At the PET-OMat-S (machine-learned potential) level, a (10-11) slab of MnNiSe3 (manganese nickel selenide) [R-3, #148] (10.1-Å-thick slab) shows an E_surf of 0.58 J m⁻².
According to SOGGA, a (101) slab of CuAl2Se4 (copper aluminum selenide) [I-42m, #121] (4.8-Å-thick slab) has an E_surf of 0.43 J m⁻².
At the HSE06 level, the (010) surface of Sn6S2SeTe3 [C2/m] (6.4 Å film) (remark: doubtful: it includes the strain energy of another functional's geometry) shows an E_surf of 0.44 J m⁻².
According to r2SCAN+SOC, a (100) slab of Ti-Nb compound TiNb5 [Cmmm, #65] (6.9-Å-thick slab) (remark: doubtful: it includes the strain energy of another functional's geometry) has an E_surf of 2.15 J m⁻².